First-principles data

Ti2Fe3Sn (P-3m1) / r2SCAN / net spin moment: 0.75 Bohr magnetons per atom